TiTaNbCo9 (Amm2, orthorhombic), neutral Co vacancy (next to 8 Co, 2 Nb and 2 Ta), 24-atom simulation cell, with respect to the elemental phases by GGA-PBEsol (remark: doubtful: the cells may differ in a second way, such as a distortion that only some of them made, so their differences needn't come from the stated change) -> energy of formation 2.1 eV
MnCoNi2 (1 0 0) surface (I4/mmm, tetragonal), 6.9 Å thick film by r²SCAN -> total magnetic moment per atom 1.7 μ_B/atom
Li3HTeO4 (P2_1/m, monoclinic), Cu atom occupying a Li lattice site (site 1 of 2), on 1 of 12 sublattice sites by rVV10 -> ΔE_sub 3.3 eV
BaS2 (0 1 0) surface (C2/c, monoclinic), 7.0 Å thick film by GGA-PBEsol -> CBM depth below vacuum 2.2 eV
Hf2PdCu2 (1 0 0) surface (P4/mbm, tetragonal), 10.2 Å thick film by vdW-DF-C09 (remark: doubtful: it includes the strain energy of another functional's geometry) -> surface energy per unit area 2.3 J/m^2
La3Ag2NiGa2Sn (Amm2, orthorhombic) by GGA-PBEsol -> volume per atom 22 Å³ per atom
Cu2O (1 0 1) surface (P4_32_12, tetragonal), 7.0 Å thick film by r²SCAN (remark: doubtful: the cells may differ in a second way, such as a distortion that only some of them made, so their differences needn't come from the stated change) -> surface energy per unit area 0.3 J/m^2
SnTeS4 (C2/m, monoclinic), 2D sheet, layer count 5 by r2SCAN+D3(BJ) (remark: doubtful: the cell may not be fully relaxed) -> ionization energy 6.0 eV
V3GaN (Cmcm), neutral N vacancy, 30-atom cell, from the pure elements by GGA-PBEsol -> energy of formation 3.8 eV
CrIr4, (110) film, about 8 Å thick ({210} on the underlying cubic axes) by LDA -> density of states within about 0.2 eV of the Fermi energy 1.442 states/eV per atom, DOS spin polarization near E_F 4.80 %, highest spin magnetic moment among all atomic sites 0.334 μ_B
Sn3SeTe2 (11-20) surface (P-3m1, trigonal), 8.7 Å thick film by N12-SX -> calculated E_g 1.1 eV
LiBi3O4At2 (Amm2), (110) surface, 7.9 Å film by r²SCAN -> ionization energy 4.5 eV
Sc4Rh2AuCu (R-3m), Pd substituting for Cu, 1 in 4 by HSE -> density of states within about 0.4 eV of the Fermi energy 0.457 states/eV per atom
LaIr2Al3 (Cmcm, orthorhombic), neutral La-on-Ir antisite defect, cell size N_atoms = 24 by GGA-PBEsol -> density of states within about 0.4 eV of the Fermi energy 0.434 states/eV per atom
ordered Sc0.75Al0.25N (P-43m, cubic) by optB86b-vdW -> calculated E_g 2.5 eV
TiRuIrAl (1 1 0) surface (F-43m, cubic), 10.7 Å thick film by LDA (remark: doubtful: it includes the strain energy of another functional's geometry) -> surface energy per unit area 2.9 J/m^2